Simulation summary

DFT (PBEsol) predicts that PdAu6Ga (I4/mmm) (remark: without LO-TO splitting) has a top optical phonon of 172 cm-1.
DFT (r2SCAN) predicts that UIrGa5 (P4/mmm) (+1.5% uniaxial strain along [100], other dimensions held) (remark: without LO-TO splitting) has a top optical phonon of 244 cm-1.
PET-OMat-S (machine-learned potential) predicts that BaAg2AlSe4 (I222) (remark: without LO-TO splitting) has a top optical phonon of 334 cm-1.
SevenNet-l3i5 (machine-learned potential) predicts that AgBiOSe (P4/nmm) (remark: without LO-TO splitting) has a top optical phonon of 404 cm-1.
PET-OMat-S (machine-learned potential) gives rhombohedral ordered In₀.₆Al₀.₄P (R3m, #160) (remark: without LO-TO splitting) a top optical phonon of 442 cm-1.
rVV10 predicts that triclinic C₁₀H₁₂N₂O₈S₂ (P1̄, #2) (P = 0.5 GPa) (remark: without LO-TO splitting) has a top optical phonon of 3183 cm-1.
PET-OMat-S (machine-learned potential) gives tetragonal Pd₈Ag (I4/mmm, #139) (remark: without LO-TO splitting) a top optical phonon of 184 cm-1.
SevenNet-l3i5 (machine-learned potential) predicts that rhombohedral CoNi₄ (R3̄m, #166) (remark: without LO-TO splitting) has a top optical phonon of 342 cm-1.
MACE-MPA-0+D3(BJ) (machine-learned potential) gives C6H12N2S4 (P-1) (at 4 GPa) (remark: without LO-TO splitting) a top optical phonon of 3167 cm-1.
SevenNet-0 (machine-learned potential) predicts that orthorhombic Pb₂Cd₃SeTe₄ (Immm, #71) (remark: without LO-TO splitting) has a top optical phonon of 128 cm-1.
hybrid DFT (HSE06) gives hexagonal ZrCuAl (P6̄2m, #189) (remark: without LO-TO splitting) a top optical phonon of 339 cm-1.
PET-OMAD-S (machine-learned potential) gives trigonal Ca₃Cu₂Cd₂P₄ (P3̄m1, #164) (remark: without LO-TO splitting) a top optical phonon of 284 cm-1.